First-principles data

CCSD(T)//ωB97X-D3(BJ) predicts that the gas-phase DEA pathway of Ga(SiCl3)Cl2 with GaCl2⁻ as the ionic fragment and SiCl3 as the neutral fragment (remark: not checked against measurements) has a thermochemical threshold energy at 0 K of -0.18 eV.